Calculated properties

With PBE+rVV10L, we obtain for a two-dimensional crystal of molybdomenite (PbSeO3) (2-layer slab) an electron affinity (EA) of 2.81 eV. With LDA, we obtain for a sheet of 12R-PbI2 in R-3m (1 layer) an electron affinity (EA) of 4.11 eV. With LDA, we obtain for a neutral O vacancy in a sheet of H2CdO2 (supercell size: 35 atoms) (remark: doubtful) an electron affinity (EA) of 1.99 eV. With HSE06@PBE, we obtain for a (0001)-oriented GaInO3 surface in No. 148 (d_slab = 18.8 Å) an electron affinity (EA) of 4.17 eV.